DFT results

With BEEF-vdW on rev-vdW-DF2 geometries, we obtain for an ordered monolayer of the thiol C12H26S (R-SH → RS* + ½ H2, R = dodecyl) on bare RuAl(110) (remark: not checked against measurements; r2SCAN+rVV10's magnetism here may be an artefact; a small difference, which magnifies errors) a differential reaction energy per molecule from 3.19 to 3.99 molecules/nm² (negative = favorable) of -3.2 eV and a differential reaction energy per molecule from 3.99 to 5.32 molecules/nm² (negative = favorable) of -1.2 eV.
With r²SCAN, we obtain for a free-standing [10-10] nanowire (d = 1.66 nm) of MoP (P-6m2, No. 187) (84 atoms per repeat, as Mo42P42) (remark: this method missed its lab check on elements' work functions; magnetic here, unlike the bulk, perhaps spuriously) a Φ of 4.37 eV.
With PBEsol on rescaled r2SCAN geometries, we obtain for interstitial F in MoC (P-6m2, No. 187) (under 1 bar each of HF and H2, if no compound forms) (remark: not checked against measurements) a log10 of the equilibrium concentration of dissolved F in atoms per host atom at 100 °C of -72.7, a log10 of the equilibrium concentration of dissolved F in atoms per host atom at 400 °C of -42.3 and a log10 of the equilibrium concentration of dissolved F in atoms per host atom at 800 °C of -28.1.
With DD-PBE0 on HSE06 geometries, we obtain for Bi on Si's site next to Pt on Si's site in diamond cubic Si (Fd-3m) (charge 0, spin 1/2, about Cs symmetry, nucleus: Si with 3 Si at 2.34 Å and 1 Bi at 2.63 Å, 4.43 Å from the atom with the most spin) (remark: the ground state is unsure; the isotropic part lacks core polarization) a ²⁹Si a_iso of -15.3 MHz and an anisotropic HF interaction constant b for ²⁹Si (defined by A∥ = a + 2b) of -7.81 MHz.